First-principles data

Calculations on Pb3ZnSSe3 [Cm] with GGA-PBEsol yield an elastic Debye temperature of 154.3 K and a hole mass (harmonic mean over directions) of 0.314 m_e.
Calculations on Nb2GaC [R-3m] with GGA-PBEsol yield an elastic Debye temperature of 450.1 K.
With PET-OMat-S (machine-learned potential), we obtain for InGa2Sb3 [Imm2] an elastic Debye temperature of 217.9 K.
With r²SCAN, we obtain for GdAu2Mg [Fm-3m] (using the GdAu2Li cell parameters) an elastic Debye temperature of 120.3 K.
Calculations on ordered InP0.6As0.4 [C2] with PET-MAD-S 1.6 (machine-learned potential) yield an elastic Debye temperature of 259.0 K.
Calculations on Ta2FeIr3 [Cmmm] (on the lattice of V2FeIr3) with GGA-PBEsol yield an elastic Debye temperature of 459.8 K.
Calculations on TaHg3 [P-6m2] (on the lattice of TaAu3) with GGA-PBEsol yield an elastic Debye temperature of 228.0 K.
With GGA-PBEsol, we obtain for KMn2Br7 [Cmmm] (remark: not the ground state) an elastic Debye temperature of 109.7 K.
Calculations on In5GaAl2N4As4 [Pm] with PET-MAD-S 1.6 (machine-learned potential) yield an elastic Debye temperature of 326.5 K.
With GGA-PBEsol, we obtain for LaIrGa2 [Cmcm] an elastic Debye temperature of 200.8 K.
With GGA-PBEsol, we obtain for Rb2SCl4Br2 [I4/mmm] an elastic Debye temperature of 167.8 K.
Calculations on KAuCdS2 [P2/c] (using the KAuCdSe2 cell parameters) with r²SCAN yield an elastic Debye temperature of 130.3 K.
Calculations on La3CuZrS7 [P63] with r²SCAN yield an elastic Debye temperature of 221.6 K.
With GGA-PBEsol, we obtain for GaBPAs [Pmm2] an elastic Debye temperature of 515.4 K.
Calculations on KHBr2 [I4/mcm] with BEEF-vdW yield an elastic Debye temperature of 161.7 K.
With HSE06, we obtain for LiSb3O4Cl2 [Amm2] an elastic Debye temperature of 297.2 K.